Na2TlGdCl6 in P21, (001) surface; r2SCAN meta-GGA; surface energy per unit area 0.2 J/m²
Ni3Zn in I4/mmm, (110) surface; r2SCAN meta-GGA; surface energy per unit area 2.2 J/m²
MnNi2 in I41/amd, (118) surface; r2SCAN meta-GGA; surface energy per unit area 2.2 J/m²
tetragonal ordered In0.5Al0.5Sb in P-4m2, (112) slab; r2SCAN+rVV10; surface energy per unit area 0.6 J/m²
tetragonal MgIn2Te4 in I-4, (001) slab; r2SCAN meta-GGA; surface energy per unit area 0.5 J/m²
monoclinic Au(NO2)(NO3)4 in P2_1/c, (101) slab; r2SCAN+rVV10; surface energy per unit area 0.2 J/m²
trigonal Cu2Zn in P-3m1, (01-11) slab; r2SCAN+rVV10; surface energy per unit area 1.5 J/m²
monoclinic Cu5Sn2Te7 in C2, (20-1) slab; r2SCAN meta-GGA; surface energy per unit area 0.4 J/m²